Calculated properties

* Fe5In (Cmmm): HISS calculated band gap E<sub>g</sub> 0.00 eV
* tetragonal SrAg<sub>2</sub>S<sub>2</sub> (I4<sub>1</sub>/amd): HSE calculated band gap E<sub>g</sub> 3.10 eV
* tetragonal YHf<sub>2</sub>Al<sub>4</sub> (I4/mmm): rSCAN calculated band gap E<sub>g</sub> 0.00 eV
* Au3CoSn3 (R-3): HSE calculated band gap E<sub>g</sub> 0.00 eV
* cubic Rb<sub>2</sub>AgRhF<sub>6</sub> (Fm-3m): HSE calculated band gap E<sub>g</sub> 3.82 eV
* tetragonal Ti<sub>3</sub>Pt<sub>4</sub>Bi<sub>4</sub> (I-42m), +2% (100) biaxial strain: GLLB-SC calculated band gap E<sub>g</sub> 0.46 eV
* cubic K<sub>4</sub>HF<sub>3</sub> (Pm-3m): GW (G₀W₀@r2SCAN) calculated band gap E<sub>g</sub> 7.55 eV
* orthorhombic In<sub>2</sub>GaScN<sub>4</sub> (Amm2): HSE calculated band gap E<sub>g</sub> 1.81 eV
* cubic TlSrF<sub>3</sub> (Pm-3m), keeping the TlYbF<sub>3</sub> lattice: DD-PBE0 calculated band gap E<sub>g</sub> 7.01 eV
* trigonal ZrVMo<sub>2</sub>N<sub>4</sub> (P3m1): PBEsol+DMFT calculated band gap E<sub>g</sub> 0.00 eV
* rhombohedral Mg<sub>5</sub>ZnSSe<sub>5</sub> (R3): r²SCAN calculated band gap E<sub>g</sub> 3.16 eV
* monoclinic Ti<sub>4</sub>Te<sub>5</sub>S<sub>3</sub> (Cm): HSE06+D3(BJ) calculated band gap E<sub>g</sub> 0.00 eV
* W2MoS4Te2 (Cm), -1% uniaxial strain along [010]: HSE06+D3(BJ) calculated band gap E<sub>g</sub> 1.25 eV
* NbZnGa (P63/mmc): r2SCAN+D3(BJ) calculated band gap E<sub>g</sub> 0.00 eV
* TaSn2SSe5 (P3m1): SCAN+rVV10 calculated band gap E<sub>g</sub> 0.00 eV
* Mo2RhCo (P4/mmm): r²SCAN calculated band gap E<sub>g</sub> 0.00 eV
* monoclinic Na<sub>2</sub>LiCa<sub>6</sub>N<sub>3</sub>Se<sub>3</sub> (C2/m), +1.5% (100) biaxial strain: mBEEF calculated band gap E<sub>g</sub> 1.36 eV
* rhombohedral AgYIn<sub>2</sub>I<sub>6</sub> (R3), keeping the KYIn<sub>2</sub>I<sub>6</sub> lattice: GGA-PBEsol calculated band gap E<sub>g</sub> 2.17 eV
* monoclinic C<sub>6</sub>H<sub>2</sub>F<sub>4</sub>O<sub>2</sub> (P2<sub>1</sub>/c), +3% (010) biaxial strain: PBEsol+D3(BJ) calculated band gap E<sub>g</sub> 2.81 eV
* SrY2S4 (P2/m): HSE calculated band gap E<sub>g</sub> 2.55 eV; vs experiment: SrY2S4 (orthorhombic, Pnma): band gap 3.1 eV
* tetragonal Ac<sub>2</sub>HfN<sub>2</sub>Te<sub>2</sub> (I4/mmm): HSE calculated band gap E<sub>g</sub> 1.51 eV
* rhombohedral Na<sub>4</sub>LiI<sub>5</sub> (R-3m), +2% (11-20) biaxial strain: GGA-PBEsol calculated band gap E<sub>g</sub> 3.50 eV
* Ba3SrFe2Se9 (P3m1), at 1.5 GPa: r²SCAN (remark: not the ground state) calculated band gap E<sub>g</sub> 0.00 eV
* tetragonal NiCo<sub>6</sub>Ag (P4/mmm), at 9 gigapascals: optPBE-vdW calculated band gap E<sub>g</sub> 0.00 eV
* orthorhombic Cs<sub>2</sub>RbCd<sub>12</sub>As<sub>9</sub> (Cmmm): HSE calculated band gap E<sub>g</sub> 0.76 eV
* monoclinic WMo<sub>2</sub>Te<sub>6</sub> (C2/m), +1.2% (001) biaxial strain: HSE calculated band gap E<sub>g</sub> 0.00 eV
* monoclinic Pb<sub>3</sub>SeTe<sub>2</sub> (C2/c): M06-SX calculated band gap E<sub>g</sub> 1.10 eV
* monoclinic AlB<sub>2</sub>N<sub>3</sub> (Cm), at 4.5 gigapascals: HSE06@PBE calculated band gap E<sub>g</sub> 3.72 eV
* Cs2PtCl4IBr (I4mm): r²SCAN calculated band gap E<sub>g</sub> 1.39 eV
* AgMnInTe3 (Cm), spins 120° spiral: B3LYP calculated band gap E<sub>g</sub> 1.72 eV
* orthorhombic LuCl<sub>3</sub> (Pmmn): r2SCAN+D3(BJ) calculated band gap E<sub>g</sub> 4.11 eV
* Ca2AuO2I (R-3m), +1.5% biaxial strain in the (10-10) plane, other dimensions held: HSE calculated band gap E<sub>g</sub> 2.84 eV